amorphous Ga-Zn oxide (Ga:Zn = 1:1), O atom (bonded to 2 Ga and 1 Zn; to 2 Ga and 2 Zn without the defect; 2.38 Å from the defect) at interstitial H (charge +1; as a hydroxyl; nearest metals Zn at 2.3 Å, Ga at 2.3 Å, Zn at 2.4 Å, Ga at 2.6 Å and Ga at 2.6 Å)
functional: HSE06 on r2SCAN geometries
remark: such values missed their lab check; a learned potential made the glass
quadrupole coupling C_Q of ¹⁷O: 3.68 MHz